formula & symmetry & case & theory & remark & result \\
\hline
monoclinic Sc$_3$In$_2$Al$_3$N$_8$ & P2/m & Sn$_\text{Al}$ center (site 1 of 2), 1 in every 6 substituted & HSE06 hybrid DFT & doubtful: it includes the strain energy of another functional's geometry & ΔE$_{sub}$ 4.9 eV \\
tetragonal AlB$_2$As$_3$ & I$\bar{4}$m2 & (1 0 0) face, d$_{slab}$ = 3.5 Å & DFT-LDA & - & valence band maximum below the vacuum level 4.8 eV \\
HfTiN2 & P63/mmc & neutral Hf-on-Ti antisite, 32-atom cell, from the pure elements & r2SCAN meta-GGA & doubtful & ΔE$_f$ 0.0 eV \\
orthorhombic Sr$_2$PdCuAs$_2$ & Amm2 & - & r2SCAN meta-GGA & - & calculated band gap 0.0 eV \\
KHgTlTe & F-43m & - & PET-MAD-S 1.6 (machine-learned potential) & - & volume 34 Å³ per atom \\
tetragonal Ti$_5$Se$_4$ & I4/m & Fe$_\text{Ti}$ center (12-fold site), 1 in every 15 substituted & DFT (PBEsol) & - & electronic density of states near the Fermi level (within about 0.4 eV) 0.683 states/eV per atom; spin polarization around the Fermi energy 2.09 %; total magnetic moment per cell 2.015 Bohr magnetons; highest spin moment of any atom 2.203 Bohr magnetons \\
trigonal Cd$_3$Hg$_3$S$_4$Se$_2$ & P3m1 & neutral Va$_\text{Cd}$ center (next to 3 S and 1 Se), supercell size: 36 atoms, reference: pure elements & r2SCAN meta-GGA & - & ΔE$_f$ 4.1 eV \\
Al4Fe8U & #139 & Co_{Fe} defect (site 2 of 2), 6.25% Co-doped & DFT (PBEsol) & doubtful & electronic density of states near the Fermi level (within about 0.4 eV) 1.099 states/eV per atom; spin polarization around the Fermi energy -18.58 %; highest spin moment of any atom 1.754 Bohr magnetons \\
La2Ru2CGe2 & C2/m & S substituting for C, 1 in 4 & r2SCAN+SOC & - & ΔE$_{sub}$ -1.6 eV \\
hexagonal YNiSn & P$\bar{6}$2m & - & PET-OMat-S (machine-learned potential) & - & elastic stiffness coefficient c$_{44}$ 64.07 GPa; ν$_{VRH}$ 0.283; v$_L$ (polycrystal) 4.597 km s⁻¹; polycrystalline shear wave velocity 2.528 km s⁻¹; Debye temperature from elastic constants 308.6 K \\
tetragonal Cd$_2$SnGeAs$_4$ & I$\bar{4}$2m & - & GAM & doubtful: it includes the strain energy of another functional's geometry & enthalpy of formation 0.0 eV/atom \\
triclinic CrCo$_5$ & P1 & - & DFT (PBEsol) & doubtful & volume 10 Å³ per atom \\
Ru5Ni2 & R-3m & (11-20) surface, 6.6 Å film & r2SCAN meta-GGA & - & mean nearest-neighbor separation 2.484 angstrom; film thickness measured between the outermost atomic centers 5.106 angstrom; shortest interatomic distance 2.382 angstrom \\
arsenopyrite-type RhP$_2$ & - & (1 0 0) face, d$_{slab}$ = 15.8 Å & r2SCAN meta-GGA & - & E$_{surf}$ 1.2 J m-2 \\
tetragonal ordered TaW$_{0.8}$Mo$_{0.2}$ & P4/mmm & - & rev-vdW-DF2 & - & electronic density of states near the Fermi level (within about 0.2 eV) 0.703 states/eV per atom \\
AlZnAg2Te4 & #82 & Sn_{Al} defect, 1/4 substitution & WC & - & electronic density of states near the Fermi level (within about 0.4 eV) 0.467 states/eV per atom \\